Calculated properties

1. NaNi2O4 (space group P21/m): DFT-HSE06 Heyd–Scuseria–Ernzerhof (HSE06) energy gap E_g 1.88 eV
2. CaMn4O8 (space group Cm): DFT-HSE06 Heyd–Scuseria–Ernzerhof (HSE06) energy gap E_g 2.60 eV